According to DFT-r2SCAN, the (101) surface of Ga4Fe2Li (space group I4/mmm, No. 139) has a γ_surf of 0.89 J/m^2.